Computed values

## hydroxylated monoclinic HfO2(-111), with 2.3 terminal OH and 2.3 bridging OH per nm², band of the torsion of OH bonded to Hf (mixed with the Hf-O stretch of OH bonded to Hf; one mode per cell) at the reacting site before the step O-H* + SiMe2(NMe2)2 → O-SiMe2(NMe2)* + HNMe2, 1.3 nm² cell
r²SCAN+rVV10 results
remark: such values missed their lab check in r2SCAN+rVV10
harmonic wavenumber: 533 cm-1